Computed values

Within HSE06 on r2SCAN geometries, an O atom (bonded to 2 Ga and 1 Zn; 2.88 Å from the defect) at an O vacancy (charge 0; the missing O was bonded to 1 Ga and 2 Zn; nearest metals Ga at 1.4 Å, Zn at 1.6 Å, Zn at 2.4 Å, Zn at 3.2 Å and In at 3.5 Å) in InGaZnO4 (amorphous, low density, 5.24 g/cm³) (remark: such values missed their lab check; a learned potential made the glass) is found to have a C_Q(¹⁷O) of 4.93 MHz.